La4Rh6O19 (lanthanum rhodium oxide) (space group I23) / r2SCAN / atomic volume 12 Å³/atom
Li3Sr2NbP4 (lithium strontium niobium phosphide) (space group P-3m1) / r2SCAN / mass per unit volume 3.08 g/cc / energy above the convex hull of competing phases 25 meV atom⁻¹ / cohesive energy 3.87 eV per atom